Compound, Space group, System, Theory, Remark, Result
TaTiC2, Pmmn, -, GAM, doubtful: it includes the strain energy of another functional's geometry, ΔEf -0.20 eV per atom
Ba2ZrPdO6, Fm-3m, -, DFT-LDA, doubtful: it includes the strain energy of another functional's geometry, ΔEf -2.74 eV per atom
TiVIr2O8, Immm, -, r2SCAN meta-GGA, -, calculated bandgap 0.00 eV
Ca2CuGa, Fm-3m, -, PBEsol+D3, -, atomic volume 21.9 Å^3/atom
Sc2HfZrN2O4, C2, -, MACE-MPA-0+D3(BJ) (machine-learned potential), -, ΔEf -2.87 eV per atom
L10 AuCu, P4/mmm, uniaxial [100] strain of +2%, EAM (force field), -, wavenumber of the lowest-lying optical phonon at the Brillouin zone centre (negative if imaginary) 148.4 1/cm
ZnYGaSn, Pmmm, -, DFT-LDA, -, atomic volume 19.5 Å^3/atom
Ir5In, P-62m, -, DFT (PBEsol), -, calculated bandgap 0.00 eV
CaRh2Zn2B, P4/mmm, -, HISS, without LO-TO splitting, highest Γ-point phonon frequency 560 1/cm
Ca2PbS3, P-3m1, -, B3PW91, -, calculated bandgap 3.28 eV
GaBP2, R3m, -, optPBE-vdW, without LO-TO splitting, highest Γ-point phonon frequency 701 1/cm
BaCa4Te5, C2/m, -, AM05, doubtful: it includes the strain energy of another functional's geometry, ΔEf -1.63 eV per atom